| formula | symmetry | case | experiment | theory | result |
|---|---|---|---|---|---|
| CaF2-type platinum dialuminide | - | - | density 7.963 g/cm³ (X-ray) | r2SCAN | density 8.04 g/cm³; energy above competing phases -30 meV/atom; cohesive energy 5.25 eV/atom; states at Fermi level 0.38 per eV per atom |
| Pb$_{3}$MgNb$_{2}$O$_{9}$ (lead magnesium niobate) | #12 | - | Pb3MgNb2O9 (perovskite, Pm-3m): density 8.12 g/cm³ (theoretical density) | r2SCAN | density 8.15 g/cm³; cohesive energy 5.52 eV/atom |
| Al$_{23}$AsO$_{36}$ | #1 | - | - | r2SCAN+rVV10 | density 4.08 g/cm³; energy above competing phases 49 meV/atom; cohesive energy 6.43 eV/atom |
| TaWO$_{5}$I | #8 | - | - | r2SCAN+rVV10 | density 7.34 g/cm³; energy above competing phases 97 meV/atom; cohesive energy 6.33 eV/atom |
| Tl$_{2}$CuIn$_{3}$Se$_{6}$ | #160 | - | - | r2SCAN | density 6.96 g/cm³; energy above competing phases 59 meV/atom; cohesive energy 3.11 eV/atom |
| PtTiO4 | Cmmm | - | - | r2SCAN | density 7.96 g/cm³; energy above competing phases 14 meV/atom; cohesive energy 5.58 eV/atom |
| ordered K$_{0.5}$Na$_{0.5}$BO$_{2}$ | #146 | - | - | r2SCAN | density 2.43 g/cm³; energy above competing phases 26 meV/atom; cohesive energy 5.63 eV/atom |
| Co$_{3}$B (tricobalt boride) | #62 | - | density 8.131 g/cm³ (X-ray) | r2SCAN | density 8.43 g/cm³; energy above competing phases 36 meV/atom; cohesive energy 5.20 eV/atom; states at Fermi level 0.78 per eV per atom |
| Li$_{2}$PtH$_{4}$ | #139 | - | - | r2SCAN | density 5.36 g/cm³; cohesive energy 3.07 eV/atom |
| Rb2B4O7 | Fdd2 | - | - | r2SCAN+rVV10 | density 3.23 g/cm³; energy above competing phases 60 meV/atom; cohesive energy 6.14 eV/atom |
| BaTeO3 | Pm-3m | - | - | r2SCAN+rVV10 | density 6.58 g/cm³; energy above competing phases 196 meV/atom; cohesive energy 4.61 eV/atom; states at Fermi level 0.03 per eV per atom |
| Hf2Cu2In | P4/mbm | - | - | r2SCAN | density 11.39 g/cm³; energy above competing phases 12 meV/atom; cohesive energy 4.85 eV/atom; states at Fermi level 0.52 per eV per atom |
| ZnGaSiAs$_{3}$ | #8 | - | - | r2SCAN+rVV10 | density 4.95 g/cm³; energy above competing phases 19 meV/atom; cohesive energy 3.43 eV/atom |
| TiCuBe$_{2}$ | #166 | - | - | r2SCAN | density 4.81 g/cm³; cohesive energy 4.24 eV/atom; states at Fermi level 0.488 per eV per atom |
| Be3SiAs2Se2 | P-4m2 | - | - | r2SCAN | density 4.16 g/cm³; cohesive energy 3.96 eV/atom |
| BaGaSn | #156 | - | - | r2SCAN+rVV10 | density 5.74 g/cm³; energy above competing phases 10 meV/atom; cohesive energy 3.59 eV/atom; states at Fermi level 0.43 per eV per atom |
| NbP$_{3}$ | #62 | - | - | r2SCAN | density 4.68 g/cm³; energy above competing phases 119 meV/atom; cohesive energy 4.61 eV/atom; states at Fermi level 0.05 per eV per atom |
| LuIr | Cmcm | no spin | - | r2SCAN+rVV10 | density 15.95 g/cm³; cohesive energy 6.91 eV/atom; states at Fermi level 0.299 per eV per atom |
| Na$_{5}$Co$_{2}$Al$_{3}$O$_{10}$ | #166 | - | - | r2SCAN+rVV10 | density 4.25 g/cm³; energy above competing phases 3 meV/atom; cohesive energy 5.12 eV/atom |
| HgSc2S4 | Fd-3m | - | - | r2SCAN | density 4.43 g/cm³; energy above competing phases -8 meV/atom; cohesive energy 4.55 eV/atom |
| Hf$_{3}$Cl$_{10}$ | #2 | - | - | r2SCAN+rVV10 | density 4.03 g/cm³; energy above competing phases 31 meV/atom; cohesive energy 4.62 eV/atom |
| CsB(OH)$_{4}$·2H$_{2}$O | #114 | - | CsB(OH)4(H2O)2 (α, I-4): density 2.51 g/cm³ | r2SCAN | density 2.63 g/cm³; energy above competing phases -12 meV/atom; cohesive energy 4.09 eV/atom |
| Th$_{2}$Al$_{2}$B$_{9}$ | #139 | - | - | r2SCAN | density 6.64 g/cm³; energy above competing phases 62 meV/atom; cohesive energy 6.21 eV/atom; states at Fermi level 0.29 per eV per atom |
| DyGa$_{3}$ | #221 | - | - | r2SCAN | density 8.15 g/cm³; energy above competing phases 34 meV/atom; states at Fermi level 0.40 per eV per atom |